Computed values

## monoclinic AuBiO$_{2}$ (No. 11)
MACE-MPA-0 (machine-learned potential) results
volume per atom: 18.2 Å³ per atom

## Rb2NaAgTiSe4 (C222)
r²SCAN+D3(BJ) results
volume per atom: 30.5 Å³ per atom

## cubic TiPtSi (No. 216)
mBEEF results
volume per atom: 16.5 Å³ per atom

## monoclinic MgMn$_{5}$SSe$_{5}$ (No. 8)
HSE06 hybrid DFT results
remark: not the ground state
volume per atom: 20.2 Å³ per atom